Calculated properties

At the r²SCAN level, a (1 0 0)-oriented NbTiBa2O6 surface (#225) (top layer a half layer of Ba2O2, then TiNbO4) shows a workfunction of 1.20 eV. According to r2SCAN with HSE06 band edges, the Se self-interstitial (Se_i) in Sc2MgSe4 spinel (at the defect's most favorable μ limit) has a midgap formation energy of 1.32 eV. According to r2SCAN with HSE06 band edges, K on the Ba site (K_Ba) in PtZnBa3O6 (#167) (remark: further charges may be stable) has an unpaired electron number in the q = 0 state of 1 and an unpaired electron number in the q = -1 state of 0.00. According to r²SCAN, a neutral missing Al atom (v_Al) in Al7C3N3 (#186) (2b position, (x, y, z) = (1/3, 2/3, 0.36), Al-rich chemical potential) has a formation energy before relaxation of 4.07 eV.